Computed values

[r²SCAN] amorphous InGaZnO4, O atom (bonded to 1 In and 2 Ga; 3.39 Å from the defect) at interstitial H (charge -1; as a hydroxyl; nearest metals Ga at 2.2 Å, Ga at 2.5 Å, Ga at 2.7 Å, Zn at 2.8 Å and In at 3.0 Å) (remark: not checked against measurements; a learned potential made the glass; metals trap two of the electrons, and in HSE06 such forms are almost never as stable as charge +1; includes a lasting rearrangement of the glass; without the cell's charged background, about 0.2 eV higher per unit of positive charge; with the core hole its sign may differ): initial-state O 1s binding energy relative to the average for oxygen in the defect-free film = -0.76 eV, defect-induced initial-state shift in the O 1s binding energy of the same atom = -0.96 eV